Simulation summary

## CuAgF3 (space group P-1)
DFT (r2SCAN) results
highest spin moment in any atom-centred sphere: 0.74 μ_B

## C2H7NO3S (space group P21/c)
r²SCAN+rVV10 results
main component V_zz of the EFG tensor at N: 2.55 ×10²¹ V/m²
η_Q(N): 0.24
magnitude of the N quadrupole coupling constant: 1.26 MHz
highest ν_NQR(N): 1.02 MHz
main component V_zz of the EFG tensor at S: -1.48 ×10²¹ V/m²
η_Q(S): 0.68

## C18H20MnN4O6S2 (space group P-1)
r²SCAN+rVV10 results
magnitude of the S quadrupole coupling constant: 33.9 MHz
highest ν_NQR(S): 16.9 MHz

## Sc2YLaS4 (space group P2/m)
DFT (r2SCAN) results
average Bader volume of La: 21.4 Å^3
average Bader volume of Y: 15.8 Å^3
average Bader volume of Sc: 11.1 Å^3
average Bader volume of S: 25.9 Å^3

## AlAg2Sc (space group P63/mmc)
DFT (r2SCAN) results
main component V_zz of the EFG tensor at Al: 3.47 ×10²¹ V/m²
η_Q(Al): 0.00
magnitude of the Al quadrupole coupling constant: 12.3 MHz
highest ν_NQR(Al): 3.70 MHz

## ordered ScHf0.25Zr0.75 (space group Pmn21)
DFT (r2SCAN) results
average Bader volume of Sc: 15.8 Å^3
average Bader volume of Hf: 35.5 Å^3
average Bader volume of Zr: 30.6 Å^3

## CN (space group Pnnm)
DFT (r2SCAN) results
elastic stiffness C11: 698 GPa
elastic stiffness C12: 207 GPa
elastic stiffness C13: 145 GPa
elastic stiffness C22: 547 GPa
elastic stiffness C23: 88.2 GPa
elastic stiffness C33: 1249 GPa

## ScCuSe2 (space group Pnma)
DFT (r2SCAN) results
average Bader volume of Cu: 14.0 Å^3
average Bader volume of Sc: 10.8 Å^3
average Bader volume of Se: 29.1 Å^3